First-principles data

GdNi$_{4}$Sn [F$\bar{4}$3m, No. 216]
functional: r2SCAN
density: 9.81 g/cc
decomposition energy (negative if stable): 53 meV per atom
atomization energy per atom: 4.62 eV/atom
DOS at the Fermi level: 0.84 per eV per atom

TaCoP [Pnma, No. 62], double counting: fixed, kelvin: 600
functional: PBEsol+DMFT at 600 K with a fixed double counting, paramagnetic
DMFT gap in the paramagnetic phase: 0.0 eV
effective mass enhancement from dynamical mean-field theory: 1.2
γ per formula unit (DMFT): 6.9 mJ/(mol K²)
maximum single-axis long-lived local moment of the paramagnetic phase from DMFT: 0.2 μ_B
largest DMFT instantaneous local moment m$_{inst}$ along the spin quantisation axis: 1.37 μ_B